{"compound": "rhombohedral NaInS2", "space_group": "R3m, rhombohedral", "method": "PET-MAD-S 1.6 (machine-learned potential)", "formation enthalpy [eV atom⁻¹]": -1.11}
{"compound": "tetragonal CuAuIn4", "space_group": "P4/mmm, tetragonal", "method": "optB88-vdW", "formation enthalpy [eV atom⁻¹]": -0.11}
{"compound": "rhombohedral Ni3PtAs8", "space_group": "R-3, rhombohedral", "method": "SevenNet-l3i5 (machine-learned potential)", "formation enthalpy [eV atom⁻¹]": -0.33}
{"compound": "trigonal Ti3V3Al2C4", "space_group": "P-3m1, trigonal", "method": "hybrid DFT (HSE06)", "formation enthalpy [eV atom⁻¹]": -0.79}
{"compound": "Ag2CaSiTe4", "space_group": "I-42m", "method": "DFT-PBEsol", "formation enthalpy [eV atom⁻¹]": -0.37}
{"compound": "rhombohedral K3Ag3Sb2", "space_group": "R-3m, rhombohedral", "method": "hybrid DFT (HSE06)", "remark": "doubtful: it includes the strain energy of another functional's geometry", "formation enthalpy [eV atom⁻¹]": -0.41}
{"compound": "fluorite-type SrCl2", "space_group": "Fm-3m", "method": "DFT (r2SCAN)", "formation enthalpy [eV atom⁻¹]": -2.84, "lab value": "formation enthalpy -828.9 kJ/mol (cubic, 298 K)"}
{"compound": "hexagonal Be2Zr", "space_group": "P6/mmm, hexagonal", "method": "hybrid DFT (HSE06)", "formation enthalpy [eV atom⁻¹]": -0.20}
{"compound": "SrCuGa2Sn", "space_group": "Imm2", "method": "DFT-PBEsol", "formation enthalpy [eV atom⁻¹]": -0.41}
{"compound": "rhombohedral Zr2Cu3Ga", "space_group": "R-3m, rhombohedral", "method": "PET-OMat-S (machine-learned potential)", "formation enthalpy [eV atom⁻¹]": -0.24}
{"compound": "Cs3RbAuBr3", "space_group": "Amm2", "method": "PET-OMat-S (machine-learned potential)", "formation enthalpy [eV atom⁻¹]": -1.51}
{"compound": "trigonal Sc2MnRu2Sn", "space_group": "P-3m1, trigonal", "method": "DFT-PBEsol", "formation enthalpy [eV atom⁻¹]": -0.37}
{"compound": "orthorhombic MnCo2Pb3", "space_group": "Cmmm, orthorhombic", "method": "SevenNet-l3i5 (machine-learned potential)", "formation enthalpy [eV atom⁻¹]": 0.23}
{"compound": "Ta3Te", "space_group": "Pm-3n", "method": "SevenNet-l3i5 (machine-learned potential)", "formation enthalpy [eV atom⁻¹]": 0.01}
{"compound": "Hf2N2Te", "space_group": "Immm", "method": "TPSS", "remark": "doubtful: it includes the strain energy of another functional's geometry", "formation enthalpy [eV atom⁻¹]": -1.46}
{"compound": "tetragonal Ca2NF (calcium nitride fluoride)", "space_group": "I41/amd, tetragonal", "method": "DFT (LDA)", "formation enthalpy [eV atom⁻¹]": -2.34}